| formula | case | theory | Voronoi atomic spin population ρ [electrons] | spin-up minus spin-down s occupation in the atom's PAW sphere [electrons] | integrated p spin density inside the atomic PAW sphere [electrons] | integrated d spin density inside the atomic PAW sphere [electrons] |
|---|---|---|---|---|---|---|
| m-hafnium oxide | Sc-Nb pair (Sc_Hf–Nb_Hf), charge -1, spin 1/2, about C1 symmetry, nucleus: Nb with 7 O at 1.96 to 2.28 Å, part of the defect and with the most spin | HSE06 hybrid DFT | 0.776 | 0.006 | 0.007 | 0.758 |